Simulation summary

formula, space group, case, functional, result
trigonal Zn6RuCa2, P-3m1, "(0001) surface plane, film thickness 5.8 Å", DFT (LDA), density of states N(E) averaged over approximately E_F ± 0.2 eV 0.585 states/eV per atom
monoclinic AlCuCo, P21/m, -, r2SCAN+rVV10, density of states N(E) averaged over approximately E_F ± 0.2 eV 0.448 states/eV per atom; spin polarization near the Fermi level -45.10 %; largest atomic spin magnetic moment 1.778 μB
MoTa, -, "(001)-cut slab, slab thickness ca. 11 Å, Miller indices {110} referred to the underlying cubic lattice", DFT (r2SCAN), density of states N(E) averaged over approximately E_F ± 0.2 eV 0.740 states/eV per atom
orthorhombic Cu3Ag2Pt, Pmmm, "(1 1 0) surface plane, film thickness 8.8 Å", hybrid DFT (HSE06), density of states N(E) averaged over approximately E_F ± 0.2 eV 0.272 states/eV per atom
La3Ni4Ga2, C2/m, "(010) surface, 6.3 Å film", hybrid DFT (HSE06), density of states N(E) averaged over approximately E_F ± 0.2 eV 0.562 states/eV per atom
rhombohedral Ni4Pt2Co, R3m, -, DFT (PBEsol), density of states N(E) averaged over approximately E_F ± 0.2 eV 1.410 states/eV per atom; spin polarization near the Fermi level -72.38 %; largest atomic spin magnetic moment 1.834 μB
tetragonal CoCu2Sr2O2Se2, I4/mmm, -, DFT (r2SCAN), density of states N(E) averaged over approximately E_F ± 0.2 eV 0.256 states/eV per atom; spin polarization near the Fermi level -77.67 %; largest atomic spin magnetic moment 2.169 μB
Mn4FeNi5, C2/m, "(110) surface, 7.7 Å film", DFT (PBEsol), density of states N(E) averaged over approximately E_F ± 0.2 eV 0.711 states/eV per atom; spin polarization near the Fermi level -31.63 %; largest atomic spin magnetic moment 3.805 μB
hexagonal CuAu5, P-62m, "(10-10) surface plane, film thickness 4.2 Å", optB88-vdW, density of states N(E) averaged over approximately E_F ± 0.2 eV 0.253 states/eV per atom
tetragonal triuranium silicide, I4/mcm, -, PBEsol+SOC, density of states N(E) averaged over approximately E_F ± 0.2 eV 2.276 states/eV per atom
InNi2Mg, -, "(10-10)-cut slab, film thickness ~11 Å, plane indexed on the ordered lattice, Al replacing the outermost In atoms", hybrid DFT (HSE06), density of states N(E) averaged over approximately E_F ± 0.2 eV 0.483 states/eV per atom
Ge5Si4C, R3m, "(11-20) surface, 5.7 Å film", mBEEF, density of states N(E) averaged over approximately E_F ± 0.2 eV 0.224 states/eV per atom